First-principles data

Within rVV10, a neutral tellurium antisite on the iodine site in ScTeI in P3m1 (27 atoms per supercell) (remark: doubtful) is found to have a total spin magnetic moment of the cell of 0.187 Bohr magnetons and a largest atomic spin magnetic moment of 0.037 Bohr magnetons. Within PBEsol, magnesium-site copper in Mg₂InCr₃S₈ in R3̄m (on 1 of 4 sublattice sites) (remark: not the ground state) is found to have a total spin magnetic moment of the cell of 17 Bohr magnetons and a largest atomic spin magnetic moment of 2.715 Bohr magnetons. Magnesium-site sodium (site 1 of 2) in CsMgH₃ in R3̄m (16.7% Na substitution) was studied in PBEsol (remark: doubtful), where its total spin magnetic moment of the cell equals 0.261 Bohr magnetons and its largest atomic spin magnetic moment equals 0.014 Bohr magnetons. Lithium-site manganese (site 1 of 2) in Li₂PbF₆ (lithium hexafluoroplumbate) in R3 (on 1 of 8 sublattice sites) was studied in r²SCAN+rVV10, where its total spin magnetic moment of the cell equals 5.926 Bohr magnetons and its largest atomic spin magnetic moment equals 3.904 Bohr magnetons. A neutral vacancy on the sodium sublattice (site 2 of 2) in KNa₂AcI₆ in R3 (30 atoms per supercell) was studied in PBEsol, where its total spin magnetic moment of the cell equals 1 Bohr magnetons and its largest atomic spin magnetic moment equals 0.128 Bohr magnetons. Within WC, germanium-site indium in CaIrO3-type magnesium metagermanate (16.7% In substitution) is found to have a total spin magnetic moment of the cell of 1 Bohr magnetons and a largest atomic spin magnetic moment of 0.159 Bohr magnetons. Within LDA, a neutral Ca vacancy in Ca2NH in Fd-3m (32-atom cell) is found to have a total spin magnetic moment of the cell of 2 Bohr magnetons and a largest atomic spin magnetic moment of 0.362 Bohr magnetons. A neutral phosphorus antisite on the cadmium site in Li₄CdP₂ in R3̄m (28 atoms per supercell) was studied in PBEsol+D3 (remark: doubtful: the moment doesn't fit the electron count, so bands are partly filled on this k-mesh), where its total spin magnetic moment of the cell equals 0.812 Bohr magnetons and its largest atomic spin magnetic moment equals 0.182 Bohr magnetons. Within TASK, zirconium-site yttrium in cubic zirconium vanadate in Pa3̄ (on 1 of 4 sublattice sites) is found to have a total spin magnetic moment of the cell of 1 Bohr magnetons and a largest atomic spin magnetic moment of 0.059 Bohr magnetons. A neutral zinc antisite on the scandium site in ordered Sc₂Cd₀.₅Zn₀.₅O₄ in F4̄3m (28 atoms per supercell) was studied in r2SCAN, where its total spin magnetic moment of the cell equals 1 Bohr magnetons and its largest atomic spin magnetic moment equals 0.164 Bohr magnetons. A neutral vacancy on the germanium sublattice in CaGeO₃ (calcium metagermanate) in R3̄ (40 atoms per supercell) was studied in LAK, where its total spin magnetic moment of the cell equals 4 Bohr magnetons and its largest atomic spin magnetic moment equals 0.593 Bohr magnetons. Germanium-site silver in cristobalite-type germania in P4₁2₁2 (on 1 of 8 sublattice sites) was studied in r²SCAN+rVV10, where its total spin magnetic moment of the cell equals 1 Bohr magnetons and its largest atomic spin magnetic moment equals 0.204 Bohr magnetons. Within r2SCAN, a neutral silicon antisite on the iron site (site 1 of 2) in LaFe₂Si in R3m (32 atoms per supercell) (remark: doubtful) is found to have a total spin magnetic moment of the cell of 28.78 Bohr magnetons. Within r²SCAN+rVV10, a neutral vacancy on the bromine sublattice in MoOBr₄ in I4 (30 atoms per supercell) is found to have a total spin magnetic moment of the cell of 1 Bohr magnetons and a largest atomic spin magnetic moment of 0.252 Bohr magnetons. Ruthenium-site gold (site 1 of 2) in PtRu₂NiGe₄ in Pm (12.5% Au substitution) was studied in PBEsol (remark: doubtful: the moment doesn't fit the electron count, so bands are partly filled on this k-mesh), where its total spin magnetic moment of the cell equals 0.850 Bohr magnetons and its largest atomic spin magnetic moment equals 0.225 Bohr magnetons. Copper-site nickel in CuAu-ordered copper aluminum diselenide (on 1 of 8 sublattice sites) was studied in rVV10, where its total spin magnetic moment of the cell equals 1 Bohr magnetons and its largest atomic spin magnetic moment equals 0.550 Bohr magnetons. A neutral Ti vacancy in Na2TiTeO6 in R3 (40-atom cell) was studied in LDA, where its total spin magnetic moment of the cell equals 4.001 Bohr magnetons and its largest atomic spin magnetic moment equals 0.534 Bohr magnetons. A neutral Sn-on-Al antisite in SnAl2O4 in Ama2 (42-atom cell) was studied in PBEsol, where its total spin magnetic moment of the cell equals 1 Bohr magnetons and its largest atomic spin magnetic moment equals 0.165 Bohr magnetons. Oxygen-site fluorine (site 3 of 6) in α-CuI₂O₆ (on 1 of 24 sublattice sites) was studied in HLE16, where its total spin magnetic moment of the cell equals 2.996 Bohr magnetons and its largest atomic spin magnetic moment equals 0.458 Bohr magnetons. Within LDA, tungsten-site bismuth in tetragonal barium tungstate (on 1 of 4 sublattice sites) is found to have a total spin magnetic moment of the cell of 1.001 Bohr magnetons and a largest atomic spin magnetic moment of 0.183 Bohr magnetons. A neutral H interstitial in V2O5 in Cc (28-atom cell) was studied in PBEsol (remark: doubtful: the moment doesn't fit the electron count, so bands are partly filled on this k-mesh), where its total spin magnetic moment of the cell equals 0.704 Bohr magnetons and its largest atomic spin magnetic moment equals 0.122 Bohr magnetons. Magnesium-site antimony in MgCoF₅ in C2/c (on 1 of 8 sublattice sites) was studied in vdW-DF2 (remark: not the ground state), where its total spin magnetic moment of the cell equals 29 Bohr magnetons and its largest atomic spin magnetic moment equals 3.093 Bohr magnetons. Cesium-site barium in Cs₂ThBr₅I in I4mm (on 1 of 8 sublattice sites) was studied in r²SCAN+D4, where its total spin magnetic moment of the cell equals 1 Bohr magnetons and its largest atomic spin magnetic moment equals 0.230 Bohr magnetons. Lutetium-site potassium in scheelite-type lutetium orthovanadate in I4₁/a (on 1 of 8 sublattice sites) was studied in r²SCAN+D3(BJ)-ATM, where its total spin magnetic moment of the cell equals 1.999 Bohr magnetons and its largest atomic spin magnetic moment equals 0.135 Bohr magnetons.